## fluorinated bixbyite In2O3(111), with 3.4 F per nm², ligand transfer F* + SnCl4 → Cl* + SnFCl3, which hands Cl to a top In atom (originally bonded to 3 O and 3 F), 1.78 nm² cell
RPBE//r2SCAN+rVV10 results
remark: not checked against measurements
ΔE (separated reactants → separated products): 0.12 eV
ΔE_rxn (separated reactants → adsorbed products, before desorption): 0.20 eV
energy change on desorption of the gaseous product: -0.09 eV

## reaction cyclo[CCHCHCHCH]* → CHCHCHCHC* on Si-terminated hexagonal MoSi2(10-11)
RPBE//rev-vdW-DF2 results
remark: not checked against measurements
reaction energy with each species adsorbed separately: -0.23 eV

## hydroxylated α-Al2O3(0001), with 15.3 bridging OH per nm², reaction O-H* + (O)2AlMe* → (O)3Al* + CH4 (later ligand exchange; following O-H* + AlMe3 → O-AlMe2* + CH4 and then O-H* + O-AlMe2* → (O)2AlMe* + CH4; the grafted Al is bonded to two O and one OH of the surface), 1.37 nm² cell
RPBE//r2SCAN+rVV10 results
remark: not checked against measurements
reaction energy with products at infinite separation: -0.16 eV
best-site reaction energy, products separated: -0.34 eV
energy change of reaction up to the adsorbed products: -0.05 eV
ΔE_des of the gaseous product: -0.11 eV

## AlN(0001) with 75% of the top-layer Al atoms terminated by OH and 25% by H2O, etch step *Al + *OH + HCl(g) → *Al-Cl + H2O(g) (HCl turning OH into H2O), cell area 1.00 nm²
rev-vdW-DF2//r2SCAN+rVV10 results
remark: not checked against measurements; other bonds change too; the polar slab has an unscreened field; the surface is metastable, as it has a lower form
ΔE_rxn with reactants and products at infinite separation: -0.27 eV
ΔE (separated reactants → adsorbed products): -0.45 eV